First-principles data

[r2SCAN+rVV10] a (001) superlattice of rock-salt MgO and CaO, 2 and 2 cation planes in turn, stress-free, space group P4/nmm (remark: not checked against measurements): average Mg bond length = 2.183 angstrom, d_min of Mg bonds = 2.006 angstrom, effective coordination number (ECN) of magnesium = 5.5, maximum displacement of magnesium atoms from their ideal sites = 0.09 angstrom, average Ca bond length = 2.298 angstrom, d_min of Ca bonds = 2.252 angstrom
[r2SCAN+rVV10] 180° domain wall on the (10-10) plane in wurtzite MgS, IDB* (zigzag) inversion domain wall, biaxial strain +3% normal to the polar axis: average magnesium bond length within a domain = 2.472 angstrom, d_mean(Mg) at the domain wall = 2.473 angstrom, d_mean(Mg) at the domain-wall-motion transition state = 2.512 angstrom
[r2SCAN+rVV10] rock-salt phase of MgO, pseudomorphic (111) layer on TiN, R-3m symmetry (remark: not checked against measurements; functionals give different space groups): average Mg bond length = 2.104 angstrom, d_min of Mg bonds = 2.104 angstrom, effective coordination number (ECN) of magnesium = 6, maximum displacement of magnesium atoms from their ideal sites = 0.00 angstrom, maximum displacement of oxygen atoms from their ideal sites = 0.00 angstrom
[r2SCAN+rVV10] rock-salt-structured MgO with Mg-site Be substitution (1 in 16 f.u.), Cm phase under +1% (001) epitaxial strain (remark: not checked against measurements): average Mg bond length = 2.095 angstrom, d_min of Mg bonds = 2.025 angstrom, effective coordination number (ECN) of magnesium = 5.9, maximum displacement of magnesium atoms from their ideal sites = 0.09 angstrom, average Be bond length = 1.664 angstrom, d_min of Be bonds = 1.663 angstrom
[r2SCAN+rVV10] rock-salt MgO with 1 Sr for Mg in 16 formula units, stress-free, space group Im-3m (remark: not checked against measurements): average Mg bond length = 2.118 angstrom, d_min of Mg bonds = 1.966 angstrom, effective coordination number (ECN) of magnesium = 5.9, maximum displacement of magnesium atoms from their ideal sites = 0.06 angstrom, average Sr bond length = 2.304 angstrom, d_min of Sr bonds = 2.304 angstrom
[r2SCAN+rVV10] a (001) superlattice of rock-salt MgO and BeO, 2 and 1 cation planes in turn, stress-free, space group Cc (remark: not checked against measurements; the rock-salt cell is probably only metastable; functionals give different forms of the rock-salt cell; functionals give different space groups): average Mg bond length = 2.079 angstrom, d_min of Mg bonds = 1.992 angstrom, effective coordination number (ECN) of magnesium = 5.7, maximum displacement of magnesium atoms from their ideal sites = 0.21 angstrom, average Be bond length = 1.581 angstrom, d_min of Be bonds = 1.549 angstrom
[r2SCAN+rVV10] wurtzite MgO with 8 Be for Mg in 16 formula units, lowest arrangement found, stress-free, space group Pca21 (remark: not checked against measurements; the wurtzite cell's phonons weren't tested): average Mg bond length = 2.024 angstrom, effective coordination number (ECN) of magnesium = 4.5, average Be bond length = 1.641 angstrom, effective coordination number (ECN) of beryllium = 3.9
[r2SCAN+rVV10] B1-MgO/B1-BeO (111) superlattice, fully relaxed C2/m cell, repeat of 5 + 1 cation layers (remark: not checked against measurements): average Mg bond length = 2.083 angstrom, d_min of Mg bonds = 2.024 angstrom, effective coordination number (ECN) of magnesium = 6, maximum displacement of magnesium atoms from their ideal sites = 0.55 angstrom, average Be bond length = 1.680 angstrom, d_min of Be bonds = 1.566 angstrom
[r2SCAN+rVV10] 180° domain wall on the (21-30) plane in wurtzite MgSe, IDB*, kink density 1 per 2.5 cells, wall displacement via kink migration: average magnesium bond length within a domain = 2.567 angstrom, d_mean(Mg) at the domain wall = 2.565 angstrom, d_mean(Mg) at the domain-wall-motion transition state = 2.560 angstrom
[r2SCAN+rVV10] Mg/La co-doped SrTiO3 perovskite (1 Mg replacing Ti and 2 La replacing Sr per 4 f.u.), most stable configuration found, fully relaxed cell, P1 symmetry (remark: not checked against measurements): average Mg bond length = 2.038 angstrom, d_min of Mg bonds = 2.019 angstrom, effective coordination number (ECN) of magnesium = 6, maximum displacement of magnesium atoms from their ideal sites = 0.04 angstrom, maximum displacement of oxygen atoms from their ideal sites = 0.36 angstrom
[r2SCAN+rVV10] rock-salt-structured MgO with Mg-site Be substitution (1 in 16 f.u.), monoclinic Cm structure, constrained to the TiN lattice in the (001) film plane (remark: not checked against measurements): average Mg bond length = 2.096 angstrom, d_min of Mg bonds = 2.023 angstrom, effective coordination number (ECN) of magnesium = 5.9, maximum displacement of magnesium atoms from their ideal sites = 0.10 angstrom, average Be bond length = 1.663 angstrom, d_min of Be bonds = 1.662 angstrom
[r2SCAN+rVV10] 180° domain wall on the (10-10) plane in wurtzite MgTe, IDB* (zigzag) inversion domain wall, biaxial strain +3% normal to the polar axis: average magnesium bond length within a domain = 2.824 angstrom, d_mean(Mg) at the domain wall = 2.824 angstrom, d_mean(Mg) at the domain-wall-motion transition state = 2.813 angstrom
[r2SCAN+rVV10] rutile TiO2 with 1 Mg for Ti and 1 O vacancy in 8 formula units, lowest arrangement found, (110) film at +2% biaxial strain, space group P1 (remark: not checked against measurements; for one orientation of the dopants): average Mg bond length = 2.017 angstrom, d_min of Mg bonds = 1.984 angstrom, effective coordination number (ECN) of magnesium = 5, maximum displacement of magnesium atoms from their ideal sites = 0.17 angstrom, average Ti bond length = 1.934 angstrom, d_min of Ti bonds = 1.757 angstrom